TiSnTe [P3m1, No. 156] | DFT (r2SCAN) (remark: doubtful: it includes the strain energy of another functional's geometry) | formation energy from the elements -0.26 eV/atom
WRe [Cmmm], -2% biaxial strain in the (100) plane | DFT (PBEsol) | cell volume per atom 14.9 Å³ per atom
Y3GaN4 [P3m1] | DFT (LDA) (remark: doubtful: it relaxed to a cell whose proportions differ from the given one's by over 8%) | cell volume per atom 15.3 Å³ per atom
TiV3O8 [P2/m], +1% biaxial strain in the (001) plane, other dimensions held | DFT (r2SCAN) | density of states within about 0.4 eV of the Fermi energy 0.410 states/eV per atom | near-EF spin polarization 99.76 % | largest on-site spin moment 1.318 μB | strain energy 3.108 meV atom⁻¹ | mean biaxial stress (tension positive) 5.371 GPa
CuInS2, 2D form | PBEsol+D3(BJ) | formation energy from the elements -0.15 eV/atom
PtAuSn8 [C222, No. 21], +2.4% biaxial strain in the (010) plane | DFT (PBE) | maximum first-shell bond length around gold 2.969 Å | out-of-plane strain ε⊥ for the (010) orientation -1.599 %
LaLuSc2O6 [P-3m1], +1% biaxial strain in the (0001) plane | DFT (r2SCAN) | cell volume per atom 14.3 Å³ per atom
TaVCo6 [P-6m2], at 12 GPa | DFT (r2SCAN) | volume change -3.982 %
vacancy-ordered double perovskite Cs2PdBr6 | DFT (PBEsol) | calculated direct band gap 0.636 eV
GaBNSb [P3m1, No. 156], +5.4% shear strain between [11-20] and [1-100] | PET-OMat-S (machine-learned potential) | strain energy 8.261 meV atom⁻¹ | shear stress 3.172 GPa
Ca2ZrPbO6 [P4/mmm, No. 123] | DFT (LDA) | ρ_calc 5.677 g/cc | mean NN distance 2.209 Å | unit-cell edge length a 5.801 Å | unit-cell edge length c 4.125 Å | mean distance d_avg of the 12 nearest atoms from the Ca site 2.906 Å
quartz-type GeO2 | DFT (LDA) | calculated direct band gap 3.340 eV; vs experimental value: band gap = 6.6 eV (hexagonal, quartz type)
CoNiGeSi [P21], -1% biaxial strain in the (001) plane | PET-MAD-S 1.6 (machine-learned potential) | cell volume per atom 11.4 Å³ per atom
Ni6GeSi2 [P-62m, No. 189] | DFT (r2SCAN) (remark: doubtful: it includes the strain energy of another functional's geometry) | formation energy from the elements -0.42 eV/atom
ordered In0.5Ga0.125Al0.375N [Cm, No. 8], +1% biaxial strain in the (001) plane, other dimensions held | DFT (PBE) | orientationally averaged effective hole mass (harmonic average) 0.365 m₀ | strain energy 2.656 meV atom⁻¹ | mean biaxial stress (tension positive) 3.310 GPa
KLiMn3O6 [C2, No. 5], at 8 GPa | DFT (PBEsol) (remark: doubtful) | conduction-band effective mass 3.33 m₀